Calculated properties

NbWS2Te2 (space group Pm) by optB88-vdW (remark: doubtful: it includes the strain energy of another functional's geometry) -> energy of mixing from WSTe and NbSTe in the R3m structure 3.210 meV/atom